Zr₆Co₄AgAu (#139) was studied in PBEsol, where its energy relative to the composition-weighted average of Zr₃Co₂Au and Zr₃Co₂Ag in their P4/mmm forms equals -4.418 meV atom⁻¹.